First-principles data

compound & symmetry & system & method & remark & result \\
\hline
rock-salt TiC & Fm-3m & Ru substituting for Ti, 1 in 16 & WC & - & density of states within about 0.4 eV of the Fermi level 0.302 states/eV per atom \\
Ir2MgAl & P4/mmm & - & OFR2 & - & volume 13.8 Å³ per atom \\
W6Ag(100) surface & C2/m & film thickness 9.4 Å & optB88-vdW & - & density of states within about 0.2 eV of the Fermi level 0.757 states/eV per atom \\
La2GeI2 & R-3m & sheet, 2 layers & PBEsol+D3(BJ) & - & electron affinity 4.58 eV \\
MgLa2HfO6(11-20) surface & R-3 & film thickness 8.6 Å & HSE06 & - & calculated smallest direct gap 5.045 eV \\
YTeO & Cmce & - & SevenNet-0 (machine-learned potential) & - & formation energy -2.38 eV per atom \\
Nb3Si2 & P4/mbm & - & LDA & - & density of states within about 0.4 eV of the Fermi level 0.593 states/eV per atom \\
BaMoO4 & C2/c & Ir substituting for Mo, 1 in 4 & r2SCAN & - & reflectance at 589 nm 13.28 %; refractive index at 589 nm 2.147; extinction coefficient at 589 nm 0.000; refractive index at 193 nm 2.104; extinction coefficient at 193 nm 0.662 \\
ordered Ta1.5Nb1.5Pt(10-10) surface & R32 & film thickness 8.4 Å & PBEsol & - & calculated band gap 0.00 eV \\
SrAuZn3 & I4mm & - & r2SCAN & - & density of states within about 0.4 eV of the Fermi level 0.469 states/eV per atom \\
D019 Ti3Sn & P63/mmc & Al_Sn center, 1 out of 6 & r2SCAN+SOC & - & density of states within about 0.4 eV of the Fermi level 1.047 states/eV per atom \\
Rh2AgGa2 & P4/mbm & (100) surface, 3.5 Å film & r2SCAN+D3(BJ)-ATM & - & surface energy 1.84 J/m² \\
KNaTlPO4 & I-4 & - & SevenNet-l3i5 (machine-learned potential) & - & formation energy -1.95 eV per atom \\
Ca2CdO3 & - & film, in (001) orientation,, ~10 Å thick ({110} of the parent cubic lattice), outermost Ca replaced by Mg & PBEsol+D4 & - & electron affinity 3.44 eV \\
NbPt9Ga2 & P4/mmm & Si substituting for Ga, 1 in 4 & PBEsol & - & density of states within about 0.4 eV of the Fermi level 0.399 states/eV per atom \\
Nb6IrAu & Pm-3 & - & PBEsol & - & bulk modulus 221 GPa \\
Sr2CuSi2O7 & P-421m & - & MACE-MPA-0 (machine-learned potential) & - & bulk modulus 86 GPa \\
InSnSe3 & - & neutral V_Sn center in a sheet, 30-atom simulation cell, with respect to the elemental phases & PBEsol & - & formation energy 1.44 eV \\
TiSnSSe3 & - & neutral V_Se center (site 5 of 6) in a sheet, 36-atom simulation cell, with respect to the elemental phases & r2SCAN+rVV10 & doubtful: it includes the strain energy of another functional's geometry & formation energy 0.64 eV \\
Ag2In2STe3 & C2 & - & PET-OMat-S (machine-learned potential) & - & shear modulus (Hill average) 13.57 GPa; Young's modulus (Hill average) 36.42 GPa; Poisson's ratio (Hill average) 0.342; longitudinal speed of sound in a polycrystal 3.196 km/s; transverse speed of sound in a polycrystal 1.566 km/s; elastic Debye temperature 164.5 K \\
CaPb3Mo2O10 & Pmm2 & - & HSE06 & - & onset of strong absorption (10 per μm) 3.515 eV; reflectance at 589 nm 14.65 %; refractive index at 589 nm 2.240; extinction coefficient at 589 nm 0.000; refractive index at 193 nm 2.359; extinction coefficient at 193 nm 1.277 \\
Y2SbTe & R-3m & neutral Te-on-Sb antisite, 28-atom cell, from the pure elements & SevenNet-0 (machine-learned potential) & - & formation energy -0.24 eV \\
wolframite-type indium vanadate & P2/c & Bi_In center, 1 out of 4 & RS-DDH & - & calculated widest gap near the Fermi level 2.631 eV; calculated gap between filled and empty levels 2.631 eV \\
Ir3Rh & C2/m & neutral Ir vacancy (site 2 of 3), 32-atom cell & HSE06 & - & density of states within about 0.4 eV of the Fermi level 0.786 states/eV per atom \\